| Compound | Space group | Method | Result |
|---|---|---|---|
| T′-samarium copper oxide | - | r²SCAN | electron DOS effective mass 2.5 m₀; effective density of states at the conduction band edge at 300 K 9.7e+19 per cm³; spacing of the two lowest conduction bands in the spin channel of the CBM 4.48 eV; effective mass of holes 0.50 m₀; effective hole mass for density of states calculations 2.7 m₀; VB effective density of states at 300 K 1.1e+20 per cm³ |
| Cs4U3Si4O17 | Cm | r²SCAN+U | electron DOS effective mass 2.7 m₀; effective density of states at the conduction band edge at 300 K 1.1e+20 per cm³; spacing of the two lowest conduction bands in the spin channel of the CBM 0.15 eV; ΔE from CBM to opposite-spin CBM 0.37 eV; effective hole mass for density of states calculations 12 m₀; VB effective density of states at 300 K 9.8e+20 per cm³ |
| CaSiN<sub>2</sub> (calcium silicon nitride) | No. 33 | r²SCAN | electron DOS effective mass 6.0 m₀; effective density of states at the conduction band edge at 300 K 3.7e+20 per cm³; energy of the next conduction band above the lowest one 0.00 eV; effective mass of holes 1.7 m₀; effective hole mass for density of states calculations 1.8 m₀; VB effective density of states at 300 K 6e+19 per cm³ |
| Au1 Cl2 Cs1 | No. 194 | r²SCAN+rVV10 | electron DOS effective mass 0.85 m₀; effective density of states at the conduction band edge at 300 K 2e+19 per cm³; energy of the next conduction band above the lowest one 0.57 eV; effective mass of holes 3.0 m₀; effective hole mass for density of states calculations 7.0 m₀; VB effective density of states at 300 K 4.6e+20 per cm³ |